First-principles data

At the r2SCAN molecular dynamics level, the recoil ejection of TiCl from the surface of (100)-oriented TiN with 5.6 × 10¹⁴ chlorine atoms/cm² added to its bare surface (single 8.294 eV recoil event, entire TiCl fragment knocked perpendicularly away from the surface, initially held by 5 Ti–N bonds with its Ti atom 2.25 Å lower than the highest atom, lateral cell area 0.71 nm², 0 K) shows a TiCl restoring force (t = 157.31 fs) of 0.19 eV/Å.